We ran DFT (r2SCAN) on hexagonal NaY2S3 (space group P63/mmc, hexagonal) and found that its magnetic moment is 0.0 Bohr magnetons per atom.
When Ca2Zn2ThSi3O12 (space group I41/acd) is calculated with DFT (r2SCAN), the E_f is -3.0 eV per atom.
When KMg2HTe2 (space group P4/mmm) is calculated with r2SCAN+rVV10, the ρ is 3.75 g/cm3, the decomposition energy ΔEd (compound minus competing phases) is 41 meV per atom and the atomisation energy per atom is 2.87 eV per atom.
We ran DFT (r2SCAN) on hexagonal TlGdSe2 (space group P63/mmc, hexagonal) and found that its E_f is -1.6 eV per atom.